r²SCAN+rVV10 predicts that a 5-atom Mn cluster on monolayer MoS2 (lowest flat-lying form) has a shortest Mn-Mn internuclear distance in the cluster of 2.62 angstrom, a distance to the nearest surface S atom of 2.34 angstrom, a Q_Bader of the cluster of 2.69 e, a Hirshfeld-partitioned net spin moment on the supported cluster of 4.6 μ_B and a metal–support adhesion energy of the whole cluster, with the free cluster held in its adsorbed shape (positive if bound) of 4.41 eV. RPBE ΔSCF on r²SCAN+rVV10 geometries gives a Ti atom (in I3Ti; bonded to 3 I, and to 2 Ru and 2 Al of the surface) of reacted TiI4 (split into I3Ti (on Al and Ru) and I (on Al and Ru)) on clean RuAl(110) (adsorption density 1.00 nm⁻²) (remark: its lab check passed, but had no case like this; its calibration, in a metal, may not carry over; other products may be lower; less sure for a transition metal in a compound) a Ti 2p3/2 binding energy (referenced to the Fermi level, calibrated to one measured line) of 454.50 eV. RPBE on rescaled rev-vdW-DF2 geometries gives O in place of one Ir atom 2.2 Å below the Ir(111) surface (O relaxes off the site) (remark: the same calculation in rev-vdW-DF2 missed its lab check on pure metals) an E_f(O_Ir) referenced to H2O(g) − H2(g) and solid Ir of 3.94 eV and a segregation energy relative to the equivalent site 4.4 Å below the surface (negative if this site is favored) of -0.49 eV. HSE06 gives a silicon vacancy (V_Si) in β-Si3N4 [P63/m, #176] (M_tot = 1 μ_B at q = -3, M_tot = 0 μ_B at q = -4) (remark: an unsure charge correction) a ΔQ (-3/-4) of 1.25 amu^½ Å and a max. atomic displacement, -3/-4 of 0.14 angstrom.